DFT results

With PBE, we obtain for the (010) surface of BaLaBi (space group Imm2) (10.4 Å film) a surface formation energy of 0.4 J m-2.
With PBE, we obtain for a substitutional N impurity at the O site (site 2 of 3) in orthorhombic tantala (Ta$_2$O$_5$) (space group No. 65) (2% N-doped) an a-axis lattice constant of 3.873 Å, a lattice parameter b of 13.14 Å, a lattice parameter c of 3.888 Å, an average distance from the dopant site to its 3 nearest neighbors of 2.088 Å and a relative change in mean atomic volume of 0.236 %.
With SCAN, we obtain for rhombohedral ordered Ga$_{0.2}$Al$_{0.8}$P (space group No. 160) a calculated electronic band gap of 1.9 eV.
With rev-vdW-DF2, we obtain for the (100) surface of tetragonal SrTiO3 (space group I4/mcm) (5.5 Å film) (remark: doubtful: it includes the strain energy of another functional's geometry) a surface formation energy of 1.2 J m-2.
Calculations on a (11-20) film of InBP2 (about 7 Å thick (on the ordered crystal's own axes), with Sb for the outermost P) with r2SCAN yield an electron affinity χ of 4.3 eV.
With PBEsol, we obtain for Pt3ZnO6 (space group Cmmm) (remark: doubtful: it includes the strain energy of another functional's geometry) a formation energy from the elements of -0.8 eV/atom.
Calculations on the orthorhombic CsCNS (100) surface (space group No. 62) (7.9 Å thick film) with PBE yield a surface formation energy of 0.1 J m-2.
With PBEsol, we obtain for a substitutional W impurity at the Nb site (3-fold site) in trigonal NbTa$_2$N$_3$ (space group No. 143) (1 out of 6) a N(E) within ~0.4 eV of E$_F$ of 0.156 states/eV per atom.
With SevenNet-l3i5 (machine-learned potential), we obtain for tetragonal PtCo$_2$Ir (space group No. 119) (remark: without LO-TO splitting) a top zone-centre optical mode of 215 cm-1.
Calculations on the rhombohedral SnHgCO (11-20) surface (space group No. 160) (7.2 Å thick film) with r2SCAN yield an E$_{vac}$ − E$_{VBM}$ of 5.5 eV.
With PBEsol, we obtain for the (001) surface of LiSbS2 (space group C2/c) (8.2 Å film) (remark: doubtful) a surface formation energy of 0.3 J m-2.
Calculations on monoclinic Cr$_3$Ag$_3$Se$_2$STe$_3$ (space group No. 8) with rSCAN (remark: doubtful: it includes the strain energy of another functional's geometry) yield a formation energy from the elements of -0.4 eV/atom.